Computed values

monoclinic zirconium dioxide, Sc–vacancy defect pair (Sc_Zr–v_O), charge 0, spin 1/2, on the O site with 3 Zr at a mean 2.09 Å, about C1 symmetry, nucleus: Zr with 6 O at 2.04 to 2.26 Å, with the most spin
functional: HSE06 hybrid DFT
remark: hardly checked against measurements for such a metal; much of the isotropic part may be the PAW potential's error; the isotropic part is numerically unsure by about 3 MHz; the orbital term is left out, and may be large; the isotropic part lacks core polarization
a_iso(⁹¹Zr): -84.8 MHz